DFT results

Formula & Space group & Case & Method & Phonon-limited basal-plane resistivity at 300 K [micro-ohm cm] & ρ_c (phonon-limited, 300 K) [micro-ohm cm] & EPC constant λ & Electron mean free path at 300 K [nm] \\
\hline
Ca2Au & I4/mmm & on the lattice of Ca2Rh & DFT-PBEsol & 10.31 & 9.400 & 0.220 & 13.27 \\
CuAl₄Si & R-3m & cell parameters taken from PtAl₄Si & DFT-r2SCAN & 11.63 & 22.25 & 0.493 & 9.715 \\
TaRh₃ & P6₃/mmc & - & DFT-r2SCAN & 12.08 & 10.48 & 0.290 & 10.20 \\
TiTa₂AlC₂ & P6₃/mmc & - & DFT-r2SCAN & 15.51 & 51.58 & 0.285 & 9.855 \\
PdNiSi & P4/nmm & on the lattice of PdNiGe & DFT-PBEsol & 12.61 & 13.19 & 0.137 & 23.65 \\
Y₂HfAs₃ & P-3m1 & cell parameters taken from Y₂HfP₃ & DFT-PBEsol & 17.25 & 26.09 & 0.242 & 11.16 \\
tantalum diantimonide (TaSb₂) & I4/mmm & cell parameters taken from HfSb₂ & DFT-PBEsol & 29.59 & 27.34 & 0.949 & 3.922 \\
ordered Sr₀.₅Ca₀.₅ & R-3m & cell parameters taken from BaCa & DFT-r2SCAN & 11.29 & 11.37 & 0.175 & 14.42 \\